amorphous SiO$_2$ surface with an OH density of 4.1 nm⁻², thiophene adsorbed, simulation cell cross-section 1.45 nm² / optB88-vdW//r2SCAN+rVV10 (remark: not checked against measurements; one patch of a glass that a learned potential made; the reference surface relaxed to a lower form; the slab has a lower form) / ΔE$_{ads}$ for the molecularly adsorbed state (negative = stable) -0.84 eV